single Ni atom on freestanding 1H-MoSe2 monolayer with two adjacent Se column vacancies (four Se atoms missing), TS for passing through the sheet
functional: r²SCAN+rVV10
energy required to deform the sheet: 0.26 eV